r²SCAN+rVV10 predicts that a freestanding (010)-oriented ZrO₂ thin film 6 cation layers thick, cut from the ferroelectric orthorhombic Pca2_1 phase (polar axis along c, each face with 1 extra O in peroxide form per 27 Å² surface cell) (remark: not checked against measurements) has a mean bond length of peroxide O bound to 2 cations (at the surface) of 2.23 Å and a mean Bader charge of peroxide O bound to 2 cations (at the surface) of -0.69 e.